DFT results

PET-MAD-S 1.6 (machine-learned potential) predicts that FrNa2LiCu2P2 (#12) (remark: doubtful: the cell and its end members may not have kept one structure) has a FrNa2Cu3P2–FrNa2Li3P2 mixing energy (R-3m endmembers as reference) of -28.48 meV per atom.